Computed values

a monoclinic lanthanum niobium oxide LaNb<sub>2</sub>O<sub>6</sub>(110) slab in C2/m (3.7 Å film) was studied in HSE (remark: doubtful: it includes the strain energy of another functional's geometry), where its surface energy σ equals 0.76 J/m2.